{"compound": "Y2Pt4In3", "space_group": "P-3m1", "method": "DFT-PBEsol", "remark": "doubtful: it relaxed to a cell whose proportions differ from the given one's by over 8%", "DOS within ~0.2 eV of E_F [states/eV per atom]": 0.460}
{"compound": "YFeIn", "space_group": "C2/m", "system": "at 8 GPa", "method": "DFT (LDA)", "DOS within ~0.2 eV of E_F [states/eV per atom]": 0.743, "DOS spin polarization near E_F [%]": 19.39, "maximum site-projected spin moment [μB]": 0.475}